DFT results

At the DFT-HSE06 level, chromium on the silicon site in disilicon dinitride oxide (Si2N2O) in Cmc21 (charge 0, spin 1, about C1 symmetry, nucleus: Si with 1 O at 1.62 Å and 3 N at 1.72 Å, 3.06 Å from the atom with the most spin) (remark: the isotropic part lacks core polarization) shows a ²⁹Si principal hyperfine coupling constant (smallest in magnitude) of -9.66 MHz, a ²⁹Si hyperfine parameter A2 (principal values ordered by magnitude) of -9.74 MHz and a largest-magnitude principal component of A(²⁹Si) of -13.1 MHz.